Simulation summary

## BaCaTi2O6 (space group Fm-3m), on the lattice of BaSrTi2O6
B3LYP results
computed VBM–CBM gap: 3.62 eV